DFT results

Calculations on Cd in solid solution in hexagonal WC [P-6m2, No. 187] (chemical potentials bounded by the elemental phases or spontaneous vacancy formation, competing compounds not considered) with PBEsol on r²SCAN geometries (remark: the same calculation in r2SCAN missed its lab check; this route is in doubt) yield a W-rich equilibrium activation enthalpy of diffusion via V_C, with its most stable site as the zero of energy of 8.98 eV and an equilibrium activation energy Q for diffusion via C vacancies in the C-rich limit, measured from its lowest-energy site of 10.46 eV.